r2SCAN+rVV10 run on slab model of the orthorhombic Pca21 ZrO2 (111) surface (free-standing, 5 cation layers), polar axis ∥ c, surface O-to-F exchange (2 F per O) at a coverage of 2 exchanged O per 46 Å² on each face (remark: not checked against measurements; it may have no barrier to the lower form; only metastable) finished: E_vac(P+ face) − E_vac(P− face) = -1.30 eV, ionisation energy minus that of the adsorbate-free film (taken from the bulk valence band edge, mean of both sides) = 1.46 eV
r2SCAN+rVV10 run on slab model of the orthorhombic Pca21 Hf0.5Zr0.5O2 (011) surface (free-standing, 8 cation layers), c as the polar axis, Hf layers alternating with Zr layers, 37 Å² surface cell with 3 H2O added to each side and 1 H⁺ removed from the positive side and placed on the negative side (remark: not checked against measurements; sensitive to the arrangement of H) finished: E_vac(P+ face) − E_vac(P− face) = 0.83 eV
LDA on r2SCAN+rVV10 geometries run on slab model of the orthorhombic Pca21 HfO2 (111) surface (free-standing, 5 cation layers), polar c axis, OH⁻ groups added to the positive face and H⁺ ions to the negative face, 2 of each per 45 Å² surface cell (remark: not checked against measurements; sensitive to the arrangement of H) finished: E_vac(P+ face) − E_vac(P− face) = 0.06 eV